Calculated properties

Formula & Space group & Case & Method & Result & experiment \\
\hline
Sn6Pd6Ca & #12 & In_Sn center (site 2 of 3), 1/12 substitution & DFT-LDA & DOS near E_F (about ±0.4 eV) 0.432 states/eV per atom & - \\
chalcopyrite CuGaS2 & I-42d & - & WC & calculated largest energy gap near the Fermi level 0.787 eV; calculated energy separation between the highest filled and lowest empty states 0.787 eV & band gap 2.4 eV (chalcopyrite, 300 K) \\